Calculated properties

WC gives the point defect As(Si) in orthorhombic Ti3Si [Cmcm] (1 of 8 replaced) a density of states within about 0.4 eV of the Fermi level of 1.080 states/eV per atom.